Computed values

At the DFT (r2SCAN) level, Ca3CuGa3 (C2/m) shows a CIE L* of 81, a color coordinate a* of 0.00, a colour coordinate b* of 6 and a CIELAB chroma C* of 6.
According to r2SCAN+rVV10, MoSeS (P-3m1) has a shear modulus of elasticity of 29.3 GPa, a Young's modulus E of 73.9 GPa, a Poisson's coefficient ν of 0.26, a density ρ of 5.87 g/cm3, a bulk modulus of 34.4 GPa and a universal anisotropy index A^U of 9.3.
According to DFT (r2SCAN), Na3AgIn2 (Fd-3m) has a formation enthalpy of -0.20 eV atom⁻¹.
According to DFT (r2SCAN), Ti3Fe2Sn3 (P-62m) has a magnitude of m_s(Fe) with SOC of 2.15 Bohr magnetons.
At the DFT (r2SCAN) level, Ba2CuZn3Ga4 (P-4m2) shows a barium electric field gradient (V_zz) of 1.57 ×10²¹ V/m², an asymmetry parameter η of the Ba EFG tensor of 0.17, a magnitude of e²qQ/h at the Ba site of 8.95 MHz, a Ba NQR frequency ν_NQR (highest line) of 4.50 MHz, a copper electric field gradient (V_zz) of 1.51 ×10²¹ V/m² and an asymmetry parameter η of the Cu EFG tensor of 0.00.
At the DFT (r2SCAN) level, YPt2O4 (I4_1/a) shows an avg. Bader charge (Y) of 2.29 e, an avg. Bader charge (Pt) of 1.03 e and an avg. Bader charge (O) of -1.09 e.
According to r2SCAN+rVV10, CsIrTe2 (R3m) has an electron effective mass m* of 0.36 m_0.
At the DFT (r2SCAN) level, Y7Ni2Te2 (Imm2) shows an on-site magnetic moment m_Ni of 0.03 Bohr magnetons.
At the r2SCAN+rVV10 level, LaSb2P (Pm) shows a P 3p orbital occupancy per atom of 3.8 and a normalized first moment of the occupied P 3p projected density of states about E_F of -2.38 eV.
At the DFT (r2SCAN) level, ZrAl3-type MnPd3 shows a ħω_p (intraband, unscreened) of 3.94 eV, a smallest principal value of unscreened ħω_p of 2.69 eV, a lowest plasmon excitation energy of 8.25 eV, a −ε_1/ε_2 at 633 nm of 0.27, a solar absorptance of an opaque sample of 35 % and a T_vis of a 10 nm film of 21 %.
At the DFT (r2SCAN) level, YTiGe (P4/nmm) shows an ε_2^inter(3 eV) of 12 and an ε_2^inter(5 eV) of 8.2.
At the r2SCAN+rVV10 shifted to the HSE06 gap level, Cs4HfTe4 (I-42m) shows a refractive index perpendicular to the c axis at 589 nm of 2.23 and a refractive index for 589 nm light polarised parallel to the c-axis of 2.24.